DFT results

Task: estimate the PBE0-D3(BJ) on r2SCAN+rVV10 geometries result for one Ne atom in amorphous ZnSnO3 (at one cell's lowest site, centred 2.23 Å from the nearest atom of the undisturbed glass, closest contact Ne to O 2.47 Å) (remark: not checked against measurements; a learned potential made the glass; a lower site may be missing).
Answer: ΔE_sol (free gas → dissolved state, negative if exothermic) 0.72 eV

Task: estimate the rev-vdW-DF2 result for the saddle point for O migration into the Si/Ti-terminated (0001) surface of Ti5Si3 (O at 2.1 at./nm², between its strongest binding sites 0 to 2.15 Å and 2.15 to 4.3 Å under the surface).
Answer: signed vertical distance of O above the clean slab's top atoms -2.65 Å, nearest-neighbor O–Ti distance 1.89 Å and net Bader charge of O -1.29 e

Task: estimate the LAK on r2SCAN geometries result for an O atom (bonded to 2 In and 2 Zn; 2.52 Å from the defect) at an O vacancy (charge +2; the missing O was bonded to 2 In and 2 Zn; nearest metals In at 2.2 Å, Zn at 2.2 Å, In at 2.3 Å, Zn at 2.8 Å and Zn at 3.4 Å) in amorphous oxide of In and Zn in the atomic ratio 1:2 (remark: such values missed their lab check; a learned potential made the glass).
Answer: ¹⁷O C_Q -2.49 MHz

Q: What does rev-vdW-DF2 give for an ordered monolayer of the phosphonic acid C18H39O3P (R-PO(OH)2 → RPO3H* + ½ H2, R = octadecyl) on bare Ir(111) (4.49 molecules per nm², 2 per cell) (remark: this kind of calculation missed its lab check; such tilts were far too large; a proton has passed between the heads, so the equation gives their average form)?
A: The mean tilt angle θ of the tails relative to the surface normal is 37 deg.

Q: What does harmonic transition-state theory on r2SCAN+rVV10//rev-vdW-DF2 give for the surface reaction Si3H8* → SiH3SiH2SiH2* + H* on the silicon-terminated (111) face of C54-phase TiSi2 at an initial N(CH3)2 coverage of 3.7 per nm² (surface cell area 1.36 nm²) (remark: the same calculation in rev-vdW-DF2 missed its lab check on clean surfaces' barriers; an adsorbed state may be short-lived; it may split as it lands; the surface itself rearranges; the layer rearranges into a higher form than its reference, and a lower one may exist)?
A: The lg(k_fwd/s⁻¹) at 200 °C is 0.9, the lg(k_fwd/s⁻¹) at 300 °C is 2.6 and the lg(k_fwd/s⁻¹) at 400 °C is 3.7.

Q: What does rev-vdW-DF2 give for the band of the antisymmetric Mo-Cl stretch of Cl bonded to Mo (one mode per cell) at the reacting site after the step O-MoCl4* + AlEt3 → O-MoEtCl3* + AlEt2Cl (earlier: MoCl5 binds at O-H and loses Cl as HCl) on α-cristobalite SiO2(101) with 4.9 single silanols per nm² (1.6 nm² cell) (remark: not checked against measurements; the product may have lower forms; less sure, as it couples to atoms that were held)?
A: The IR intensity per cell with the field normal to the surface is 2.9 km/mol.

Q: What does RPBE on rescaled r2SCAN geometries give for O bound to the C vacancy in ZrC (Fm-3m) (O neighboring 6 Zr, incl. C vacancy formation, μ_O from H2O with H2 as product, μ_C from pure C) (remark: not checked against measurements)?
A: The solution energy without ZPE correction is -1.61 eV and the ZPE-corrected solution energy (ZPE from r2SCAN) is -1.84 eV.

Task: estimate the r²SCAN result for substitutional B on the Zr site in amorphous Ni50Zr50 (site average) (remark: not checked against measurements; a learned potential made the glass; only 2 sites gave a value).
Answer: substitution energy relative to bulk B and bulk Zr 0.11 eV

Task: estimate the PBEsol result for the band of the C-H stretch of CH2 bonded to C and N (mixed with the symmetric C-H stretch of CH3 bonded to N; the lower in wavenumber of 2 such; 3 modes per cell) at the reacting site after the step Si-H* + Hf(NEtMe)4 → Si-Hf(NEtMe)3* + HNEtMe on Si0.5Ge0.5(100)-(2×1) with the single dangling bond of every dimer atom passivated by H (cell area 1.2 nm²) (remark: one random arrangement of the alloy; the product may have lower forms).
Answer: intensity-weighted mean harmonic frequency 2874 cm⁻¹

Task: estimate the r²SCAN result for a pair made of a Sr substitutional on Hf and a Ba substitutional on Hf in monoclinic HfO2 (P2_1/c) (energetically preferred configuration in each charge state) (remark: not checked against measurements).
Answer: lowest eigenvalue of the elastic dipole tensor in charge state -2, with the Fermi level at the VBM (positive for lattice expansion) 25.2 eV, middle eigenvalue of the elastic dipole tensor, charge state -2, EF at the valence band maximum (positive for lattice expansion) 36.2 eV and largest elastic dipole eigenvalue at charge -2, Fermi energy at the valence-band maximum (positive if the lattice expands) 58.1 eV

Q: What does RPBE ΔSCF on r2SCAN+rVV10 geometries give for a C atom (in C11H10Co2O5; bonded to O and Co) of the adsorbed product of the step CCTBA → CO* + C11H10Co2O5* (CCTBA dissociates at its Co-C bond) on Cu(111) (clean surface) (coverage = 1.14/nm2) (remark: not checked against measurements; the product may have lower forms)?
A: The core-level C 1s binding-energy shift (relative to C bonded to O and Co in gaseous CCTBA, a mean over 6 such atoms, after adding the adsorbate-free surface's work function) is -1.93 eV.

Task: estimate the r²SCAN result for migration of the Li_Mg–Vac_Mg pair in MgO (path: the lowest for long-range travel, charge -3) (remark: the pair may not be bound; a rival form or path lies close; not checked against measurements).
Answer: energy barrier to migration with the cell volume changed hydrostatically by -1.5% 1.538 eV, energy barrier to migration with the cell volume changed hydrostatically by +1.5% 1.362 eV, migration energy at -2% biaxial strain in the (001) plane for the most favorable orientation 1.602 eV, migration energy at +2% biaxial strain in the (001) plane for the most favorable orientation 1.313 eV, minimum hopping barrier among orientations at ε = -1% under uniaxial stress σ ∥ [110] 1.432 eV and minimum hopping barrier among orientations at ε = +1% under uniaxial stress σ ∥ [110] 1.348 eV

Task: estimate the optB88-vdW//rev-vdW-DF2 result for the loss of one H atom from adsorbed HCOOH to the Ru(0001) surface, leaving HCOO* and H*, at a CH2CHCH2 precoverage of 2.9 per nm² (surface cell area 1.02 nm²) (remark: not checked against measurements).
Answer: reaction energy relative to isolated adsorbed species, without coadsorbate interactions -1.23 eV

Task: estimate the r²SCAN result for an In atom (bonded to 6 O; 3.58 Å from the defect) at an O vacancy (charge 0; the missing O was bonded to 3 In; nearest metals In at 1.8 Å, In at 1.9 Å, In at 2.2 Å, Zn at 3.4 Å and Zn at 3.5 Å) in amorphous oxide of In and Zn in the atomic ratio 5:1 (remark: not checked against measurements; a learned potential made the glass; it may ionize in a larger cell; includes a lasting rearrangement of the glass; with the core hole its sign may differ).
Answer: In 1s BE shift (initial state only) vs. mean In BE of the defect-free film -0.01 eV and initial-state In 1s core-level binding energy shift relative to the same atom in the defect-free structure -0.12 eV

Q: What does PBEsol on r2SCAN geometries give for a single interstitial Sb atom in a-Ta2N (initially placed in the largest voids and relaxed, averaged over sites) (remark: not checked against measurements; a learned potential made the glass; an estimate, as the glass settled further at some sites)?
A: The solution energy referenced to bulk Sb is 0.44 eV.

Task: estimate the r2SCAN+rVV10 result for a free-standing Hf0.5Zr0.5O2 slab (parent phase: tetragonal P42/nmc, orientation: (112), cation layers: 8) (indices defined for lattice constants 3.6, 3.6, 5.2 Å, hafnium and zirconium occupying alternate planes, double-sided adsorption with 3 HF per side in a 37 Å² cell) (remark: not checked against measurements; it may have no barrier to the lower form; sensitive to the arrangement of H; only metastable; the k-mesh can miss a band edge).
Answer: electron affinity χ (two-surface average) 2.30 eV

Task: estimate the RPBE//rev-vdW-DF2 result for the dehydrogenation of HCOOH* to HCOO* by adsorbed N,N'-dimethylacetamidinate to form the adsorbed amidine on Co(0001) (HMe-amd: N,N'-dimethylacetamidine, Me-amd: N,N'-dimethylacetamidinate) (remark: not checked against measurements).
Answer: reaction energy relative to isolated adsorbed species, without coadsorbate interactions -0.06 eV

Task: estimate the ωB97M-V/SMD//B3LYP-D4 result for the second transition state in the aqueous cleavage of the Si-N bond of SiF3-NHSiH3 (a cluster model of silicon nitride) by HF (4 further explicit waters, etchant at 1 mol/L, associative path; at this point: H transfer).
Answer: WBI of the Si–N bond to the leaving group 0.62, net atomic charge of the silicon centre from intrinsic atomic orbitals 2.03 e and IAO-derived partial atomic charge on the N being displaced -1.07 e

Task: estimate the r²SCAN result for a Ga atom (bonded to 4 O; 3.12 Å from the defect) at interstitial H (charge -1; as H on metal; nearest metals Zn at 1.7 Å, Ga at 1.7 Å, Zn at 2.8 Å, Ga at 3.1 Å and Ga at 3.1 Å) in amorphous oxide of Ga and Zn in the atomic ratio 5:1 (remark: not checked against measurements; a learned potential made the glass; usually not the lowest form at this charge; without the cell's charged background, about 0.2 eV higher per unit of positive charge; with the core hole its sign may differ).
Answer: Ga 1s BE shift (initial state only) vs. mean Ga BE of the defect-free film -0.28 eV and initial-state Ga 1s core-level binding energy shift relative to the same atom in the defect-free structure 0.04 eV

Task: estimate the TASK result for a near-interface Si vacancy bearing 3 H atoms in the Si2N2O/Si(001) stack (d_int = 3.5 Å (in Si, from interface #1)) (remark: one site in one model; shallow levels aren't counted; includes a wider rearrangement of the stack; a broken-symmetry spin state).
Answer: stable charge state at the Si VBM 1 e and stable defect charge at the n-type limit of the Si gap (EF = E_CBM) 0.00 e

Q: What does r²SCAN give for a Ga atom (bonded to 5 O; 3.78 Å from the defect) at an O vacancy with one H 3.5 Å away (charge -1; as H on metal; the missing O was bonded to 2 Ga and 1 Zn; the metals nearest to the vacant site are Ga at 1.3 Å, Ga at 1.8 Å, Zn at 2.1 Å, Ga at 3.2 Å and Ga at 3.5 Å) in amorphous oxide of Ga and Zn in the atomic ratio 2:1 (remark: not checked against measurements; a learned potential made the glass; metals trap two of the electrons; without the cell's charged background, about 0.2 eV higher per unit of positive charge; with the core hole its sign may differ)?
A: The Ga 1s BE shift (initial state only) vs. mean Ga BE of the defect-free film is 0.07 eV and the initial-state Ga 1s core-level binding energy shift relative to the same atom in the defect-free structure is -0.10 eV.

Q: What does r2SCAN with a full core hole give for an O atom (neighbours Zn at 1.95 Å (which has 4 O), Zn at 1.96 Å (5 O), In at 2.21 Å (6 O), In at 2.28 Å (6 O)) in reduced-density amorphous InGaZnO4 (ρ = 5.53 g cm⁻³) (undefected host, quenched structure no. 8, broadening width 1 eV, energies corrected to reproduce the experimental peak in ZnO) (remark: not checked against measurements; a learned potential made the glass)?
A: The O K-edge σ_abs at peak 1 of 2 is 0.97 Mb and the maximum cross-section σ_max of O K-edge absorption peak 2 of 2 is 0.74 Mb.

Q: What does HSE06 on r2SCAN geometries give for an In atom (bonded to 5 O; to 6 O without the defect; 2.47 Å from the defect) at an O vacancy (charge 0; the missing O was bonded to 4 In; nearest metals In at 1.5 Å, In at 2.2 Å, In at 2.2 Å, In at 2.5 Å and In at 3.7 Å) in amorphous oxide of In and Ga in the atomic ratio 3:1 (remark: such values missed their lab check, which had only other elements; a learned potential made the glass)?
A: The C_Q (e²qQ/h) of ¹¹⁵In is 289 MHz.

Task: estimate the HSE06 ΔSCF on r2SCAN+rVV10 geometries result for an F atom (bonded to Cl; accepting an H bond from O) of intact adsorbed ClF3 on hydroxylated wurtzite ZnO(0001) (5.6 bridging OH/nm²) (coverage = 0.92/nm2) (remark: its lab check passed, but had no case like this; the slab has an unscreened polarization field; partly dissociated, with a bond stretched by over 18%; the slab's own field lowers the top's lines by roughly 0.2 eV against the substrate's; at best metastable, as a reacted form is lower; a bond of the surface opens; less sure, as electrons probably drifted into a level that the hole pulls down).
Answer: F 1s BE (vs. E_vac of the adsorbate-free surface, one-point calibration to experiment) 686.45 eV

Q: What does ωB97X-D3(BJ) give for an intermediate species in the vapor-phase ligand exchange of MoH(O)2Cl with BH3 producing MoH2(O)2 and BH2Cl (singlet, with both the reactant and the product bonds)?
A: The entropy minus the summed entropies of the isolated reactants, all at 1 bar and 298 K is -145.3 J/(mol K), the Mo–B distance for the extra bond between the two reactants is 2.62 Å, the Mo-B Mayer bond order (extra bond between the reactants) is 0.23 and the total Hirshfeld charge of the reactant 1 fragment is 0.15 e.

Q: What does r2SCAN+rVV10//rev-vdW-DF2 give for SiH4* → SiH3* + H* on Si-terminated IrSi(011) (b < a < c) with 5.7 F nm⁻² preadsorbed (surface cell area 1.57 nm²) (remark: the same calculation in rev-vdW-DF2 missed its lab check on clean surfaces' barriers; the surface itself rearranges; an adsorbed state may be short-lived; the layer rearranges into a lower form than its reference; the layer has a lower arrangement that the search missed; the saddle has no imaginary mode on a rigid slab)?
A: The reverse Ea relative to isolated adsorbed products is 1.16 eV.

Q: What does r2SCAN+rVV10 + harmonic transition-state theory on rescaled r2SCAN geometries and vibrations give for Ar interstitial migration in TaN (P-62m) (argon substitutes for and ejects a lattice nitrogen atom during migration, within the (001) plane, where diffusion is slowest) (remark: not checked against measurements; the small cell strains the interstitial, raising its energy; the small cell strains the saddle, raising its energy; one saddle of the network is mostly a move of host atoms, with an assumed prefactor; a lower path may have been missed; most of the impurity would be trapped at vacancies, so a measured diffusivity would be lower)?
A: The log10 of the diffusion coefficient in m²/s at 100 °C is -55.8, the log10 of the diffusion coefficient in m²/s at 400 °C is -33.4, the log10 of the diffusion coefficient in m²/s at 800 °C is -22.9, the Arrhenius activation energy Ea of diffusion at 400 °C is 3.74 eV and the base-10 logarithm of the Arrhenius prefactor for diffusion in m²/s at 400 °C is -5.4.

Q: What does r²SCAN give for a Zn atom (bonded to 4 O at 1.88 to 2.12 Å) in amorphous oxide of Ga and Zn in the atomic ratio 1:1 (melt-quench model no. 8, without defects) (remark: such values missed their lab check; a learned potential made the glass)?
A: The zinc-67 quadrupolar coupling C_Q is -25.8 MHz and the quadrupolar asymmetry is 0.83.

Task: estimate the HSE06 result for As on Si's site next to Si on C's site in 4H-SiC (P63mc) (4H polytype, charge 0, spin 1/2, on the hexagonal site of C and the quasi-cubic site of Si, about Cs symmetry, nucleus: Si with 3 Si at 2.16 to 2.18 Å and 1 As at 2.21 Å, part of the defect, 2.21 Å from the atom with the most spin) (remark: this charge is never the stable one).
Answer: net spin within the atom's Voronoi cell 0.000 electrons, s-orbital spin population in the atom's PAW sphere 0.003 electrons and p-projected spin magnetization within the atom's PAW sphere -0.001 electrons

Q: What does LDA on PBEsol geometries give for randomly distributed C interstitials in CoSi2 (Fm-3m) (12.1 per 100 lattice sites, begun on the site that a DFT search chose, begun with parallel moments) (remark: the interstitials may not be on their most stable site; many defects may have changed form on relaxing; some light atoms bonded to each other; not fully relaxed)?
A: The average local moment magnitude is 0.00 μ_B and the maximum magnitude of the on-site magnetic moment is 0.00 μ_B.

Task: estimate the ωB97M-V//ωB97X-D3(BJ) result for the protolytic elimination of H2 from AlH(CH3)2 + PH3 to form Al(CH3)2(PH2) in the gas phase (remark: this method missed its lab check on activation energies).
Answer: enthalpy of activation at 298 K (singlet pathway, from separated reactants) 67.6 kJ mol⁻¹

Q: What does optB88-vdW//rev-vdW-DF2 give for the reaction Al(CH3CH(CH2)CH3)I2* → AlI2* + CH3CH(CH2)CH3* on Al/Cu-terminated θ-CuAl2(101) (remark: this method puts whole depositions too far uphill)?
A: The reaction energy relative to isolated adsorbed species, without coadsorbate interactions is 0.34 eV.